According to DFT (PBEsol), C1 Ge2 Si3 Sn2 (#6) has a density of states within about 0.4 eV of the Fermi level of 0.175 states/eV per atom and an energy of mixing from Sn2Ge5C and Sn2Si5C in the Pm structure of -19.46 meV/atom.
At the DFT (PBEsol) level, Fe1 Mg6 Mn1 O8 (#123) shows a density of states within about 0.4 eV of the Fermi level of 0.221 states/eV per atom, a spin polarisation near the Fermi level of 83.32 % and a largest spin moment on one atom of 4.076 μB.
At the DFT (PBEsol) level, Sn at the Al position in L12 titanium trialuminide (substitution level 1/24) shows a density of states within about 0.4 eV of the Fermi level of 0.580 states/eV per atom.
According to DFT-LDA, a neutral Tc self-interstitial in Cl6 Cs1 Tc1 (#166) (simulation box of 32 atoms) has a density of states within about 0.4 eV of the Fermi level of 0.984 states/eV per atom.
At the vdW-DF level, Nb3Au2 (I4/mmm) shows a density of states within about 0.4 eV of the Fermi level of 0.654 states/eV per atom.
According to r2SCAN meta-GGA, Ta substituting for Ti in Zr3Ti3GeSi2 (P31m) (1 in 9) has a density of states within about 0.4 eV of the Fermi level of 0.596 states/eV per atom.
According to r2SCAN meta-GGA, Y at the Pd position in In3 Pd2 (#164) (doped with 5.56% yttrium) has a density of states within about 0.4 eV of the Fermi level of 0.311 states/eV per atom.
According to optPBE-vdW, a neutral Co self-interstitial in Co2 La1 Y1 (#38) (simulation box of 28 atoms) has a density of states within about 0.4 eV of the Fermi level of 1.152 states/eV per atom, a spin polarisation near the Fermi level of -8.20 %, a net spin moment of the cell of 1.729 μB and a largest spin moment on one atom of 0.473 μB.
At the GAM level, Au substituting for Ni (site 2 of 3) in Y2Ni4Ge3Si (P-4m2) (1 in 16) shows a density of states within about 0.4 eV of the Fermi level of 0.528 states/eV per atom.
According to DFT-LDA, Nb2 Pt1 Se6 (#12) has a density of states within about 0.4 eV of the Fermi level of 0.230 states/eV per atom.
According to DFT (PBEsol), neutral Rh on the Ir site in Ir1 Nb2 Rh1 (#123) (simulation box of 32 atoms) has a density of states within about 0.4 eV of the Fermi level of 0.818 states/eV per atom.
At the rev-vdW-DF2 level, Ba substituting for Ca in CaNiAsN (P4/nmm) (1 in 8) shows a density of states within about 0.4 eV of the Fermi level of 0.397 states/eV per atom.
At the DFT (PBEsol) level, Y substituting for Sn in δ-AuSn (P63/mmc) (6.25% Y) shows a density of states within about 0.4 eV of the Fermi level of 0.357 states/eV per atom.
According to BEEF-vdW, Fe at the Ni position (next to 12 Ni) in Ni7 Zn1 (#225) (substitution level 1/28) has a density of states within about 0.4 eV of the Fermi level of 1.254 states/eV per atom, a spin polarisation near the Fermi level of -50.21 %, a net spin moment of the cell of 15.35 μB and a largest spin moment on one atom of 2.784 μB.
At the WC level, Bi1 Se1 Y1 (#129) (remark: doubtful: the k-mesh, or the interpolation on it, may be too coarse) shows a density of states within about 0.4 eV of the Fermi level of 0.145 states/eV per atom.
At the r2SCAN meta-GGA level, B substituting for C in MgHf2C (R3m) (1 in 7) shows a density of states within about 0.4 eV of the Fermi level of 0.610 states/eV per atom.